Computed values

With DFT (PBEsol), we obtain for a (10-11)-oriented As2O6Sr surface (P6_3/mcm, no. 193) (7.9 Å film) a theoretical band gap of 3.03 eV. With mTASK, we obtain for CuNi3 (Imm2, no. 44) a magnetic moment per atom of 0.49 μB/atom. With DFT-LDA, we obtain for a (110)-oriented CaPd2Sb surface (Pnma, no. 62) (7.8 Å film) a DOS within ~0.2 eV of E_F of 0.581 states/eV per atom. Calculations on a neutral P-on-As antisite (site 2 of 3) in Ga5Al2PAs6 (I-4m2) (28-atom cell) with HSE06 hybrid DFT yield a theoretical widest gap in the density of states around E_F of 1.743 eV and a theoretical energy gap between occupied and unoccupied states of 1.743 eV. Calculations on BiCu2LaO2Se2 (P4mm, no. 99) with PBEsol+U yield a theoretical widest gap in the density of states around E_F of 0.485 eV and a theoretical energy gap between occupied and unoccupied states of 0.485 eV. Calculations on Cl4Cs2I2Sn (I4/mmm, no. 139) with DFT (PBEsol) (remark: doubtful) yield a static dielectric constant ε_0 of 8.1. Calculations on Ru4Au5 (I4/mmm) with DFT (PBEsol) yield a V/N of 15.4 Å3/atom. Calculations on Ru substituting for Y in A-type Y2O3 (P-3m1) (1 in 12) with HSE06 hybrid DFT yield a theoretical widest gap in the density of states around E_F of 1.669 eV, a theoretical energy gap between occupied and unoccupied states of 0.958 eV, a total spin moment m_s of the cell of 1 μ_B and a largest local magnetic moment (spin contribution) of 0.845 μ_B. In the lab, undoped Y2O3 (Ia-3) shows a band gap of 5.6 eV (approximate). Calculations on a neutral copper antisite on the palladium site (12-fold site) in AsCuPd5 (P4/mmm, no. 123) (28-atom cell, from the pure elements) with r2SCAN-L (remark: doubtful: it includes the strain energy of another functional's geometry) yield a formation energy of -0.05 eV. Calculations on Au substituting for Si in akimotoite (MgSiO3) (R-3) (1 in 8) with r2SCAN+D3(BJ)-ATM yield a total spin moment m_s of the cell of 1 μ_B and a largest local magnetic moment (spin contribution) of 0.382 μ_B. Calculations on a (100)-oriented GeO6ScTa surface (P4_2nm, no. 102) (4.6 Å film) with HSE06 hybrid DFT yield a theoretical minimum direct energy gap of 5.407 eV. With DFT (PBEsol), we obtain for a neutral native nitrogen interstitial in CHf8N7 (P2/m, no. 10) (32-atom cell) a DOS within ~0.4 eV of E_F of 0.220 states/eV per atom. With r2SCAN+SOC, we obtain for a (001)-oriented Nb2Ta surface (I4/mmm, no. 139) (14.8 Å film) a DOS within ~0.2 eV of E_F of 1.051 states/eV per atom. With DFT (PBEsol), we obtain for BiGePd (C2/m, no. 12) a V/N of 21.8 Å3/atom. With HSE06 hybrid DFT, we obtain for AgCl6CsSn (P312, no. 149) a theoretical band gap of 3.20 eV. With DFT (PBEsol), we obtain for Nb substituting for Ta in Ba3Ta2O7 (I4/mmm) (12.5% Nb) a DOS within ~0.4 eV of E_F of 0.246 states/eV per atom.